formula; system; functional; remark; initial-state O 1s core-level shift (CLS) from the mean O binding energy in the defect-free film [eV]; initial-state contribution to the O 1s binding energy shift, referenced to the same atom with no defect present [eV]
InGaZnO4 (amorphous, low density, 5.24 g/cm³); "O atom (bonded to 2 In, 1 Ga and 1 Zn; to 2 In and 2 Zn without the defect; 2.02 Å from the defect) at an O vacancy holding one H (charge +1; as H on metal; the missing O was bonded to 2 In and 1 Ga; nearest metals In at 2.0 Å, Ga at 2.0 Å, In at 2.1 Å, Ga at 3.0 Å and In at 3.5 Å)"; r2SCAN; "not checked against measurements; a learned potential made the glass; without the cell's charged background, about 0.2 eV higher per unit of positive charge; with the core hole its sign may differ"; 0.32; 0.56
amorphous InGaZnO_x (In/Ga/Zn molar ratio 1/1/4); "O atom (bonded to 1 Ga and 2 Zn; 3.25 Å from the defect) at an O vacancy holding one H (charge -1; as H on metal; the missing O was bonded to 1 Ga and 2 Zn; nearest metals Ga at 1.9 Å, Zn at 2.0 Å, Zn at 2.5 Å, Zn at 3.5 Å and Zn at 3.6 Å)"; r2SCAN; "not checked against measurements; a learned potential made the glass; metals trap two of the electrons, and in HSE06 such forms are almost never as stable as charge +1; includes a lasting rearrangement of the glass; without the cell's charged background, about 0.2 eV higher per unit of positive charge; with the core hole its sign may differ"; -0.36; -0.02
amorphous InGaZnO_x (In/Ga/Zn molar ratio 1/3/2); "O atom (bonded to 3 Ga; 3.69 Å from the defect) at an O vacancy holding one H (charge -1; as H on metal; the missing O was bonded to 2 In and 1 Ga; nearest metals In at 1.4 Å, In at 1.8 Å, Ga at 2.3 Å, Zn at 3.4 Å and Zn at 3.4 Å)"; r2SCAN; "not checked against measurements; a learned potential made the glass; metals trap two of the electrons, and in HSE06 such forms are almost never as stable as charge +1; without the cell's charged background, about 0.2 eV higher per unit of positive charge; with the core hole its sign may differ"; 0.88; 0.33
amorphous In-Ga-O with In:Ga = 1:1; "O atom (bonded to 2 In and 1 Ga; to 3 In and 1 Ga without the defect; 1.78 Å from the defect) at interstitial H (charge +1; as a hydroxyl; nearest metals In at 2.7 Å, In at 2.7 Å, In at 2.7 Å, Ga at 3.0 Å and In at 3.3 Å)"; r2SCAN; "not checked against measurements; a learned potential made the glass; without the cell's charged background, about 0.2 eV higher per unit of positive charge; with the core hole its sign may differ"; 0.18; -0.09
amorphous In-Zn-O with In:Zn = 1:5; "O atom (bonded to 4 Zn; 2.79 Å from the defect) at an O vacancy holding one H (charge -1; as H on metal; the missing O was bonded to 4 Zn; nearest metals Zn at 1.8 Å, Zn at 1.9 Å, Zn at 2.2 Å, Zn at 2.8 Å and Zn at 3.4 Å)"; r2SCAN; "not checked against measurements; a learned potential made the glass; it may ionize in a larger cell; metals trap two of the electrons, and in HSE06 such forms are almost never as stable as charge +1; without the cell's charged background, about 0.2 eV higher per unit of positive charge; with the core hole its sign may differ"; 0.32; 0.20
amorphous InGaZnO_x (In/Ga/Zn molar ratio 3/1/2); "O atom (bonded to 1 In, 1 Ga and 1 Zn; 3.12 Å from the defect) at interstitial H (charge +1; as a hydroxyl; nearest metals Zn at 2.5 Å, In at 2.5 Å, Zn at 2.7 Å, In at 2.8 Å and Ga at 3.5 Å)"; r2SCAN; "not checked against measurements; a learned potential made the glass; includes a lasting rearrangement of the glass; without the cell's charged background, about 0.2 eV higher per unit of positive charge; with the core hole its sign may differ"; -0.49; -0.09
amorphous In-Ga-Zn oxide (In:Ga:Zn = 4:2:3); "O atom (bonded to 2 In and 1 Ga; 3.00 Å from the defect) at interstitial H (charge +1; as a hydroxyl; nearest metals In at 2.7 Å, Ga at 2.7 Å, In at 2.8 Å, In at 2.8 Å and Ga at 3.2 Å)"; r2SCAN; "not checked against measurements; a learned potential made the glass; without the cell's charged background, about 0.2 eV higher per unit of positive charge; with the core hole its sign may differ"; 0.19; 0.04
amorphous In-Zn oxide (In:Zn = 1:1); "O atom (bonded to 2 In and 1 Zn; 2.74 Å from the defect) at interstitial H (charge +1; as a hydroxyl; nearest metals Zn at 2.5 Å, Zn at 2.6 Å, Zn at 2.6 Å, Zn at 2.7 Å and Zn at 2.7 Å)"; r2SCAN; "not checked against measurements; a learned potential made the glass; the structure isn't a minimum in HSE06; includes a lasting rearrangement of the glass; without the cell's charged background, about 0.2 eV higher per unit of positive charge; with the core hole its sign may differ"; -0.57; 0.13
amorphous In2O3; "O atom (of a hydroxyl; neighbours In at 2.13 Å (which has 6 O), In at 2.29 Å (6 O), In at 2.36 Å (6 O); H at 0.997 Å; 1.0 Å from the defect) at interstitial H (charge -1; as a hydroxyl; nearest metals In at 2.6 Å, In at 2.7 Å, In at 2.8 Å, In at 2.9 Å and In at 2.9 Å)"; r2SCAN; "not checked against measurements; a learned potential made the glass; it may ionize in a larger cell; metals trap two of the electrons, and in HSE06 such forms are almost never as stable as charge +1; includes a lasting rearrangement of the glass; without the cell's charged background, about 0.2 eV higher per unit of positive charge; with the core hole its sign may differ"; 0.80; 0.61
amorphous Ga-Zn-O with Ga:Zn = 5:1; "O atom (bonded to 3 Ga; 3.95 Å from the defect) at an O vacancy (charge +2; the missing O was bonded to 2 Ga and 2 Zn; nearest metals Ga at 2.2 Å, Ga at 2.4 Å, Zn at 2.5 Å, Zn at 2.7 Å and Ga at 3.0 Å)"; r2SCAN; "not checked against measurements; a learned potential made the glass; includes a lasting rearrangement of the glass; without the cell's charged background, about 0.2 eV higher per unit of positive charge; with the core hole its sign may differ"; 0.43; 0.31
amorphous In-Ga-Zn oxide (In:Ga:Zn = 5:1:6); "O atom (bonded to 1 In, 1 Ga and 1 Zn; 2.93 Å from the defect) at interstitial H (charge -1; as H on metal; nearest metals Zn at 1.6 Å, Zn at 1.7 Å, In at 2.7 Å, In at 3.4 Å and Ga at 3.6 Å)"; r2SCAN; "not checked against measurements; a learned potential made the glass; usually not the lowest form at this charge; includes a lasting rearrangement of the glass; without the cell's charged background, about 0.2 eV higher per unit of positive charge; with the core hole its sign may differ"; -0.45; -0.29
amorphous InGaZnO_x (In/Ga/Zn molar ratio 2/1/1); "O atom (bonded to 3 In; 3.28 Å from the defect) at an O vacancy (charge 0; the missing O was bonded to 3 In; nearest metals In at 1.7 Å, In at 1.9 Å, In at 2.3 Å, In at 3.1 Å and Ga at 3.3 Å)"; r2SCAN; "not checked against measurements; a learned potential made the glass; with the core hole its sign may differ"; -0.88; 0.02
amorphous InGaZnO_x (In/Ga/Zn molar ratio 5/1/3); "O atom (bonded to 3 In and 1 Zn; 3.49 Å from the defect) at an O vacancy holding one H (charge -1; as H on metal; the missing O was bonded to 3 In and 1 Zn; nearest metals In at 1.9 Å, Zn at 2.3 Å, In at 2.3 Å, In at 2.5 Å and In at 3.7 Å)"; r2SCAN; "not checked against measurements; a learned potential made the glass; it may ionize in a larger cell; metals trap two of the electrons, and in HSE06 such forms are almost never as stable as charge +1; without the cell's charged background, about 0.2 eV higher per unit of positive charge; with the core hole its sign may differ"; 0.07; -0.13
amorphous In-Ga-Zn oxide (In:Ga:Zn = 10:1:1); "O atom (bonded to 4 In; 3.02 Å from the defect) at an O vacancy (charge +2; the missing O was bonded to 4 In; nearest metals In at 2.3 Å, In at 2.4 Å, In at 2.4 Å, In at 2.8 Å and In at 3.4 Å)"; r2SCAN; "not checked against measurements; a learned potential made the glass; without the cell's charged background, about 0.2 eV higher per unit of positive charge; with the core hole its sign may differ"; 0.51; 0.32
amorphous In-Ga oxide (In:Ga = 1:2); "O atom (bonded to 1 In and 3 Ga; 3.96 Å from the defect) at interstitial H (charge +1; as a hydroxyl; nearest metals Ga at 2.4 Å, Ga at 2.5 Å, In at 2.6 Å, In at 2.9 Å and In at 3.1 Å)"; r2SCAN; "not checked against measurements; a learned potential made the glass; without the cell's charged background, about 0.2 eV higher per unit of positive charge; with the core hole its sign may differ"; 0.06; 0.20
amorphous Ga2O3; "O atom (bonded to 3 Ga; 2.72 Å from the defect) at interstitial H (charge +1; as a hydroxyl; nearest metals Ga at 2.5 Å, Ga at 2.6 Å, Ga at 2.6 Å, Ga at 3.2 Å and Ga at 3.3 Å)"; r2SCAN; "not checked against measurements; a learned potential made the glass; without the cell's charged background, about 0.2 eV higher per unit of positive charge; with the core hole its sign may differ"; 0.03; 0.08